Calculated properties

Crystal; Symmetry; System; Functional; Result
Au(SeO3)Cl; P-1; Co on Au's site, site 2i at 0.0 0.58 0.19; r2SCAN+rVV10 with HSE06 band edges; "transition level above valence band (+1/0) 0.56 eV; transition level below conduction band (+1/0) 2.19 eV; transition level above valence band (0/-1) 2.33 eV; transition level below conduction band (0/-1) 0.43 eV"
Ba3MgSb2O9; P63/mmc; N on O's site, site 6h at 0.52 0.04 0.25; DD-RSH-CAM; "transition level above valence band (+1/0) 1.93 eV; transition level below conduction band (+1/0) 4.52 eV; transition level above valence band (0/-1) 3.37 eV; transition level below conduction band (0/-1) 3.08 eV"
Cd₂ZnS₃; Imm2; sulfur-on-cadmium antisite; r2SCAN with HSE06 band edges; "transition level above valence band (+2/+1) 0.14 eV; transition level below conduction band (+2/+1) 2.23 eV; transition level above valence band (+1/0) 0.58 eV; transition level below conduction band (+1/0) 1.79 eV; transition level above valence band (0/-2) 1.93 eV; transition level below conduction band (0/-2) 0.44 eV"
AgIr(SO4)2; C2/m; interstitial H; DD-RSH-CAM; "transition level above valence band (+1/0) 3.10 eV; transition level below conduction band (+1/0) 2.78 eV; transition level above valence band (0/-1) 4.38 eV; transition level below conduction band (0/-1) 1.50 eV"